Calculated properties

crystal	symmetry	case	method	remark	result
bare Ga₂O₃(010) in its β phase	-	ordered monolayer of the amine C18H39N (R-NH2 → RNH2*, R = octadecyl), surface density 1.46 molecules per nm², 1 in each cell	BEEF-vdW on rev-vdW-DF2 geometries	not checked against measurements; the uncoated surface has a lower, rebuilt form	SAM formation energy per molecule vs the unfunctionalized surface and gas-phase precursor (negative if exothermic) -2.91 eV
the aqueous cleavage of the Si-N bond of SiF3-N(SiH3)2 (a cluster model of silicon nitride) by HF2⁻	-	no further explicit waters, etchant at 1 mol/L, associative path	LC-ωPBE-D3(BJ)/SMD//B3LYP-D4	this method missed its lab check; with so few waters the separated reactants lie too high, so the etchant seems too reactive	G_rel of the reactant complex (RC) at 25 °C, with the infinitely separated reactants set to zero 29.1 kJ mol⁻¹; Gibbs energy change from the separated reactants to the first intermediate (adduct) at 25 °C -24.8 kJ mol⁻¹; ΔG(separated reactants → TS2) for Si–F bond formation with transfer of H at 25 °C 24.2 kJ mol⁻¹; Gibbs free energy of the second intermediate (adduct) relative to the separated reactants at 25 °C -72.8 kJ mol⁻¹; relative Gibbs energy of TS3 (Si-N scission, 25 °C, separated reactants = 0) -58.4 kJ mol⁻¹; G_rel of the product complex (25 °C, reference: infinitely separated reactants) -70.3 kJ mol⁻¹
quartz (SiO₂)	No. 154	defect pair of a C substitutional on Si and a S substitutional on O (CSi–SO), charge -1, spin 1/2, about C1 symmetry, nucleus: O with 1 C at 1.36 Å and 1 Si at 1.63 Å, 1.36 Å from the atom with the most spin	HSE06	a lower, rearranged state exists	smallest-magnitude principal value of the ¹⁷O hyperfine tensor 5.39 MHz; oxygen-17 hyperfine interaction tensor eigenvalue with the middle absolute value 6.53 MHz; ¹⁷O principal hyperfine coupling constant (largest in magnitude) -46.9 MHz; core-polarization contribution to the ¹⁷O isotropic hyperfine coupling constant 12.7 MHz
ordered Hf₀.₅Zr₀.₅O₂	No. 7	defect pair of a Sc substitutional on Hf and an O vacancy (ScHf–VO), polar orthorhombic phase, Hf and Zr in alternate (001) planes, charge 0, spin 1/2, on the O site with 2 Hf and 1 Zr at a mean 2.11 Å, about C1 symmetry, nucleus: O with 2 Hf at 2.09 to 2.34 Å and 2 Zr at 2.18 to 2.22 Å, 2.22 Å from the atom with the most spin	r2SCAN on HSE06 geometries	-	∫(ρ↑ − ρ↓) dV over the atom's Voronoi cell 0.065 electrons
decomposition of adsorbed CCCH₂CC(O)O to adsorbed CCH₂CC(O)O and adsorbed atomic carbon on the Ir(100) surface	-	-	harmonic transition-state theory on r2SCAN+rVV10//rev-vdW-DF2	the same calculation in rev-vdW-DF2 missed its lab check on barriers	log10(kf/s⁻¹) at 200 °C 4.8; log10(kf/s⁻¹) at 300 °C 6.2; log10(kf/s⁻¹) at 400 °C 7.3; log10 of the backward rate constant in site⁻¹ s⁻¹ at 300 °C and unit coverages 0.0
Cu	Fm-3m	cleavage through a sheet of Mn on Cu sites in the (111) plane, 9.04 Mn per nm² or 1 per 2 primitive cells of the plane, neutral cell, cut between atomic planes 2.06 Å apart	r²SCAN	-	largest local moment μ_max for a cleavage gap opened by 0.25 Å without relaxation 3.67 μB; largest local moment μ_max for a cleavage gap opened by 0.45 Å without relaxation 3.70 μB; largest local moment μ_max for a cleavage gap opened by 0.49 Å without relaxation 3.70 μB; largest local moment μ_max for a cleavage gap opened by 0.65 Å without relaxation 3.72 μB; largest local moment μ_max for a cleavage gap opened by 0.9 Å without relaxation 3.73 μB; largest local moment μ_max for a cleavage gap opened by 1.4 Å without relaxation 3.75 μB
bulk diffusion of Ta in fcc Rh	-	-	r²SCAN	this method missed its lab check	energy of Ta in the substitutional position above its ground-state configuration there 0.00 eV; relative energy of the substitutional Ta–vacancy pair on Rh sites, referenced to the most stable Ta state there 1.70 eV
4H-SiC (P63mc) with Ti on 6.25% of the Si sites (3.0×10²¹ cm⁻³)	-	periodic array of neutral dopants, site beside 4 C (quasi-cubic), at the undoped r2SCAN lattice, site symmetry 3m, no spin-orbit coupling	r²SCAN	not checked against measurements; another form is close in energy, and other methods may prefer it	EV(doped) − EV(undoped) with the host cores aligned -0.137 eV; fraction of spectral weight preserved at the valence band edge 86 %; percentage contribution of titanium to the valence band maximum (VBM) 1.0 %; shift of the conduction band minimum on doping, referenced to the host atomic cores -0.057 eV; Bloch spectral weight of the CB edge 77 %; titanium character of the conduction band edge 31 %
WSi₂(112) surface reaction SiF₄* → SiF₃* + F* (tetragonal structure, Si-terminated slab, 9.6 at./nm² of preadsorbed F)	-	A = 1.24 nm²	RPBE//rev-vdW-DF2	the surface itself rearranges; may include a further rebuilding of the surface	activation barrier relative to the adsorbed reactant 2.76 eV; transition-state level on the energy profile, with the gas-phase reactant as zero 2.84 eV; transition-state destabilisation relative to the clean surface, both energies referenced to the gas (positive = less stable) 1.45 eV
the reaction Al(CH3CH(CH2)CH3)Cl2* → AlCl2* + CH3CH(CH2)CH3* on Al/Ru-terminated RuAl(110)	-	-	RPBE//rev-vdW-DF2	-	activation barrier relative to the adsorbed reactant 0.45 eV; transition-state level on the energy profile, with the gas-phase reactant as zero -0.52 eV
aqueous-phase acidic hydrolysis of the silicon–nitrogen bond by H₃O⁺ in silicon nitride modeled as the SiF₃-NHSiH₃ cluster	-	associative path, 1 extra explicit water, 1 M etchant	ωB97M-V/C-PCM//B3LYP-D4	this method missed its lab check; with so few waters the separated reactants lie too high, so the etchant seems too reactive	G_rel of the product complex (25 °C, reference: infinitely separated reactants) -56.3 kJ mol⁻¹
MoC	P-6m2	Si migration by the vacancy mechanism, on C's site, paired with a vacancy of C, rich limits set by the pure elements or spontaneous vacancies, ignoring other compounds	PBEsol on r2SCAN geometries	the same calculation in r2SCAN missed its lab check; diffusion in real samples may be far faster	activation energy for diffusion including vacancy formation in the molybdenum-rich limit 3.87 eV; activation energy for diffusion including vacancy formation in the carbon-rich limit 4.32 eV
hydroxylated cubic bixbyite In₂O₃(111) (3.4 bridging OH/nm²)	-	surface In atom (bonded to 5 O; 1.5 Å below the adsorbate-free surface's top heavy atom) beside the adsorbed product of the step O-H* + MgCp2 → O-Mg(C5H5)* + CpH, θ = 0.56 nm⁻²	r2SCAN ΔSCF on r2SCAN+rVV10 geometries	its lab check passed, but had no case like this; its calibration, in a metal, may not carry over; the product may have lower forms	BE(In 3d5/2) relative to E_vac of the surface prior to adsorption (single-line experimental calibration) 448.75 eV
the reaction HCOOH* → HCOO* + H* on Ru(10-15) precovered with 1.8 (Cp) per nm²	-	1.69 nm² cell	harmonic transition-state theory on rev-vdW-DF2	this method missed its lab check on clean surfaces' barriers; any barrier to entering the layer is left out	log₁₀ of the reaction probability per gas-surface collision at 300 °C, without blocking by the layer 0.0
regular (non-defect) O atom near the HfO₂-on-Si(001) interface	-	1.2 Å into the amorphous HfO2 from interface 2, the lower (001) face of Si against HfO2, total charge +1, reaction: H in a bond of the channel → H on the interface's O	r2SCAN + harmonic transition-state theory	one path at one site in one model; the reactants have a lower arrangement; only H's modes are counted; no tunnelling; not checked against measurements	forward kinetic isotope effect, kH/kD, at 125 °C 2.2; forward kinetic isotope effect, kH/kD, at 400 °C 1.7
a Si dangling bond (backed by three O) near the interface of SiO2 on Si(001) (model 3)	-	3.6 Å into the amorphous SiO2 from interface 2, total charge 0, reaction: Si• + HF → Si-F + H	r²SCAN	one path at one site in one model; not checked against measurements	energy of the separated products relative to the separated reactants -1.05 eV
amorphous InGaZnO_x (In/Ga/Zn molar ratio 5/1/6)	-	O atom (bonded to 1 In, 1 Ga and 1 Zn; 2.95 Å from the defect) at an O vacancy holding two H (charge +2; as one H on metal and a hydroxyl; the missing O was bonded to 4 Zn; nearest metals Zn at 1.9 Å, Zn at 1.9 Å, Zn at 2.0 Å, Zn at 2.0 Å and Ga at 3.6 Å)	HSE06 on r2SCAN geometries	such values missed their lab check; a learned potential made the glass	¹⁷O C_Q 4.89 MHz
SiH₃SiHSiH₃ on iPr-dad-precovered Ni/Si-terminated NiSi(111) (0.6 iPr-dad/nm²)	-	1.54 nm² cell, iPr-dad: 1,4-diisopropyl-1,4-diazabutadiene	RPBE//rev-vdW-DF2	the same calculation in rev-vdW-DF2 missed its lab check on clean surfaces	formation energy ΔEf with respect to gaseous SiH₄ and H₂ -0.26 eV
otherwise hydrogen-passivated Si₀.₂₅Ge₀.₇₅(001)-2×1 surface	-	band of the twist of BH2 bonded to two Si (mixed with the wag of H bonded to B and Si; one mode per cell) at the reacting site after the step B2H6(g) → BH3* + BH3(g) (at the two atoms of one dimer (bare Si and bare Si)), simulation cell of 2.5 nm²	r2SCAN+rVV10	not checked against measurements; the product may have lower forms	absolute IR intensity A per cell (E-field perpendicular to the surface) 0.0 km/mol
Al substituted for Ni at the coincidence interface of bilayer graphene on Pnma NiSi(010)	-	1.13 nm² per solute atom, 4:21 coincidence of surface unit cells, 12.6° in-plane rotation, strain in graphene of 2.4% and 1%	r2SCAN+rVV10	the same calculation in r2SCAN missed its lab check; an idealized interface, with no sites tried inside the graphene	change in ideal work of separation per segregant atom, Rice-Wang thermodynamic model, segregant on the NiSi fracture surface (negative if embrittling) -0.15 eV; change in Griffith work of interfacial separation due to the solute, per unit area, solute on the NiSi free surface after cleavage -0.02 J m-2
amorphous indium-zinc oxide (5:1 In:Zn)	-	O atom (neighbours In at 2.12 Å (which has 6 O), In at 2.17 Å (5 O), In at 2.17 Å (5 O), In at 2.43 Å (6 O); 3.64 Å from the defect) at an O vacancy holding one H (charge +1; as H on metal; the missing O was bonded to 3 In; nearest metals In at 1.9 Å, In at 2.0 Å, In at 2.1 Å, Zn at 3.5 Å and In at 3.5 Å)	LAK on r2SCAN geometries	such values missed their lab check; a learned potential made the glass	¹⁷O C_Q 2.77 MHz; EFG tensor asymmetry 0.79
aqueous Si-N bond scission in Si(SiH₃)₃-NHSiH₃, a silicon-rich nitride cluster, by the OH⁻ anion	-	3 added explicit waters, c(etchant) = 1 mol/L, along the associative path	ωB97M-V/SMD//B3LYP-D4	this method missed its lab check; the change with temperature is unreliable; ωB97M-V's Si-N barriers are far below those from measured etch rates	free energy of activation ΔG_act (80 °C, max. rise from reactants or any prior minimum) 71.5 kJ mol⁻¹; log₁₀(k_TST/s⁻¹) per bond (80 °C, [etchant] = 1 M) 2.3
Pt2Al3	P-3m1	free-standing 0.44 nm diameter [0001] nanowire, 5 atoms per repeat, as Al3Pt2	RPBE on rescaled r2SCAN geometries	not checked against measurements	formation energy per atom relative to the parent bulk crystal at 0 K 1.264 eV atom⁻¹; excess energy normalized by the nominal surface area at 0 K 1.37 J m-2
bare Ta(110)	-	ordered monolayer of the phosphonic acid C12H24F3O3P (R-PO(OH)2 → RPO3H* + ½ H2, R = 12,12,12-trifluorododecyl)	r2SCAN+rVV10 on rev-vdW-DF2 geometries	not checked against measurements; a small difference, which magnifies errors	grafting energy per additional molecule between grafting densities of 3.26 and 3.72 nm⁻² (negative = favourable) -1.7 eV; grafting energy per additional molecule between grafting densities of 3.72 and 4.35 nm⁻² (negative = favourable) -3.8 eV
the gas-phase insertion SiF4 + SiHCl → SiHClFSiF3	-	-	ωB97X-D3(BJ)	-	Hirshfeld charge on the less positive Si at the reaction site in the product 0.37 e; Hirshfeld charge on the more positive Si at the reaction site in the product 0.50 e
A-type La₂O₃	-	defect pair of a N substitutional on O and an Y substitutional on La (NO–YLa), charge 0, spin 1/2, on the O site with 6 La at a mean 2.73 Å, about Cs symmetry, nucleus: La with 6 O at 2.35 to 2.73 Å and 1 N at 2.87 Å, 2.87 Å from the atom with the most spin	DD-PBE0 on HSE06 geometries	the isotropic part lacks core polarization	isotropic HFCC for lanthanum-139 -13.1 MHz; axial component T of the ¹³⁹La A-tensor (A∥ = a_iso + 2T) 2.77 MHz
t-phase ZrO₂ (space group P42/nmc) with 3.12 cation% Ba and 6.25 cation% Nb	-	zero stress, one Zr₂₉Nb₂BaO₆₄ special quasirandom structure (SQS)	HSE06 on r2SCAN+rVV10 geometries	not checked against measurements	calculated band gap Eg (counting any defect levels) 4.8 eV
rock salt AlN with B on 8.33% of the cation sites and Y on 8.33% of the cation sites	-	stress-free, one quasi-random Al40B4Y4N48 cell	LDA	the same calculation in r2SCAN+rVV10 missed its lab check	energy relative to the wurtzite-type (B4) structure 253.6 meV per formula unit
4H-SiC	No. 186	defect pair of a vanadium substitutional on Si and a Si vacancy, at the h site of Si and the k site of Si, spin moment 2 μB in charge state -1 and 1 μB in charge state -2	HISS	the spin is unsure	configuration-coordinate difference ΔQ between the q = -1 and q = -2 equilibrium geometries 1.30 amu^½ Å; maximum atomic displacement between charge states -1 and -2 0.12 Å
F_O in amorphous In-Ga oxide (In:Ga = 1:5)	-	averaged over sites	HISS	a learned potential made the glass; not checked against measurements; a lower hop is often missed; one hop doesn't show how mobile it is	lowest single-hop migration barrier of F, charge +1 1.53 eV
monoclinic ZrO2	P21/c	Nb on Zr's site next to Si on Zr's site, charge -1, spin 1, about C1 symmetry, nucleus: Zr with 7 O at 2.07 to 2.26 Å, 3.45 Å from the atom with the most spin	PBEsol on HSE06 geometries	-	∫(ρ↑ − ρ↓) dV over the atom's Voronoi cell 0.016 electrons
Si(100)-(2×1), with one OH and one H on each dimer, and every OH on the same side of the row	-	band of the Si-O stretch of O bonded to Hf and Si (mixed with the antisymmetric Hf-O stretch of O bonded to Hf and Si; the lower in wavenumber of 2 such; one mode per cell) at the reacting site after the step O-H* + O-HfCl3* → (O)2HfCl2* + HCl (earlier: HfCl4 binds at O-H and loses Cl as HCl), 1.2 nm² cell	rev-vdW-DF2	the product may have lower forms	avg. bond length (stretching bonds) 1.688 Å